Within r2SCAN, As on O's site in bixbyite In2O3 (Ia-3) (net spin 1 μB at charge +2 and 0 μB at charge +1) (remark: it has rearranged away from the named sites; one charge is never the lowest (negative U); such barriers missed their lab check, and real ones can be far lower) is found to have a Marcus barrier height for electron trapping at the defect with charge +2 of 0.00 eV.